Calculated properties

* NbAs₂ [C2/m, no. 12], +1.5% [010]/[100] shear strain: CHGNet 0.3.0 (machine-learned potential) E_strain 0.263 meV per atom, shearing stress (τ) 0.301 GPa
* ordered Ba₀.₂₅Sr₀.₂₅Ca₀.₅TiO₃ [I4/mmm, no. 139], +1% equibiaxial strain in (001): DFT-PBE E_strain 2.597 meV per atom, direction-averaged in-plane stress σip (positive for tension) 3.326 GPa
* ordered InP₀.₂₅As₀.₇₅ [Pmm2, no. 25], -1.2% equibiaxial strain in (001): vdW-DF-cx E_strain 1.829 meV per atom, direction-averaged in-plane stress σip (positive for tension) -0.892 GPa
* Ba₂SrTi₃O₉ [Cmmm, no. 65], +3% equibiaxial strain in (001): SevenNet-l3i5 (machine-learned potential) E_strain 20.50 meV per atom, direction-averaged in-plane stress σip (positive for tension) 8.136 GPa
* ordered Ge₀.₆₂₅Si₀.₃₇₅ [R3m, no. 160], +3% equibiaxial strain in (0001): PET-OMat-S (machine-learned potential) E_strain 19.48 meV per atom, direction-averaged in-plane stress σip (positive for tension) 4.343 GPa
* SiGe3 [P-4m2], +3.6% biaxial strain in the (001) plane, other dimensions held: DFT (LDA) E_strain 29.61 meV per atom, direction-averaged in-plane stress σip (positive for tension) 5.728 GPa
* Li8HfO6 [R-3], +3% biaxial strain in the (0001) plane, other dimensions held: DFT-PBEsol E_strain 11.17 meV per atom, direction-averaged in-plane stress σip (positive for tension) 6.411 GPa
* ordered In₀.₈Ga₀.₂Sb [Imm2, no. 44], +1.2% [010]/[100] shear strain: DFT-PBEsol E_strain 0.192 meV per atom, shearing stress (τ) 0.166 GPa
* TaV₂MoO₆ [R3, no. 146], under uniaxial strain of -0.5% in the [0001] direction: CHGNet 0.3.0 (machine-learned potential) (remark: doubtful: it relaxed to a cell whose proportions differ from the given one's by over 8%) E_strain 0.059 meV per atom, σ (uniaxial, tension positive) -0.320 GPa
* BaLiTeF [P4/nmm, no. 129], -2.4% biaxial strain parallel to (110), zero out-of-plane strain: DFT-r2SCAN E_strain 8.941 meV per atom, direction-averaged in-plane stress σip (positive for tension) -2.324 GPa
* Sc₅In₂N₇ [I4/mmm, no. 139], +1% equibiaxial strain in (110): DFT-PBE E_strain 2.427 meV per atom, direction-averaged in-plane stress σip (positive for tension) 3.349 GPa
* Zr₂FePt₃ [R3̄m, no. 166], +5.4% [0001]/[11̄00] shear strain: MACE-MPA-0 (machine-learned potential) E_strain 10.28 meV per atom, shearing stress (τ) 3.553 GPa